B₄Ir₂La₂Rh₃ [No. 69] by r2SCAN → mean Bader atomic volume of lanthanum 19.5 Å^3, mean Bader atomic volume of rhodium 16.4 Å^3, mean Bader atomic volume of iridium 17.6 Å^3, mean Bader atomic volume of boron 8.6 Å^3
CaGa₄Ni₄ [No. 137] by r2SCAN → mean Bader atomic volume of calcium 13.2 Å^3, mean Bader atomic volume of nickel 14.4 Å^3, mean Bader atomic volume of gallium 15.3 Å^3
Ga₄RuY [No. 11] by r2SCAN → mean Bader atomic volume of yttrium 15.6 Å^3, mean Bader atomic volume of ruthenium 19.7 Å^3, mean Bader atomic volume of gallium 17.6 Å^3
ClO₂SbSr [No. 63] by r2SCAN → mean Bader atomic volume of strontium 17.5 Å^3, mean Bader atomic volume of antimony 18.8 Å^3, mean Bader atomic volume of oxygen 14.1 Å^3, mean Bader atomic volume of chlorine 29.5 Å^3